[r2SCAN+U+rVV10] KMgCrBr6 [P-31c]: hole effective density of states (Nv) at 300 K = 7e+20 cm⁻³, energy separation to the next valence band of the same spin = 0.00 eV, E_VBM − E_VBM(opposite spin) = 0.10 eV
[r2SCAN] rhombohedral Ba3Sr3PuO8 [R-3m]: hole effective density of states (Nv) at 300 K = 6.1e+20 cm⁻³, energy separation to the next valence band of the same spin = 0.09 eV, E_VBM − E_VBM(opposite spin) = 1.91 eV